Calculated properties

Q: What does AM05 give for ordered Hf0.5Zr0.5O2 (Pc) (+1% [010] uniaxial strain)?
A: The computed direct gap E_g,dir is 4.176 eV.

Q: What does r2SCAN meta-GGA give for a sheet of NbSSe (+3% uniaxial strain in its plane, at right angles to a shortest lattice vector)?
A: The DOS within ~0.2 eV of E_F is 0.901 states/eV per atom.

Q: What does DFT (PBE) give for ordered CdS0.75Se0.25 (P3m1) (under 2 GPa pressure) (remark: doubtful)?
A: The average ε_∞ is 6.417.

Q: What does r2SCAN meta-GGA give for GaAl2B3As6 (P3m1)?
A: The conduction-band effective mass is 0.21 mₑ.